{"compound": "BaBi2O6", "space_group": "Fddd", "system": "Mo(Bi), 1 out of 8", "method": "PET-OMAD-S (machine-learned potential)", "ΔE_sub [eV]": -4.77}